## Li2HfWO6 (space group No. 146), neutral lithium self-interstitial (Li_i), supercell of 40 atoms
GGA-PBE results
remark: doubtful
net magnetic moment of the simulation cell (spin only): 0.190 Bohr magnetons
largest local magnetic moment (spin contribution): 0.058 Bohr magnetons

## Ba2SnTiO6 (space group Fm-3m), neutral Ba vacancy, 30-atom cell
PBE+U results
remark: doubtful: the moment doesn't fit the electron count, so bands are partly filled on this k-mesh
net magnetic moment of the simulation cell (spin only): 0.929 Bohr magnetons
largest local magnetic moment (spin contribution): 0.071 Bohr magnetons